Calculated properties

Crystal; Space group; Case; Theory; Result; lab value
HfZrNbN₃ (110); I4mm, tetragonal; film thickness 4.5 Å; PW91; work function 2.29 eV; -
low cristobalite (SiO₂); -; (001)-oriented surface, film thickness 5.3 Å; HSE06@PBE; calculated VBM–CBM gap 5.29 eV; bulk SiO2 (quartz, P3121): band gap 9.0 eV (approximate)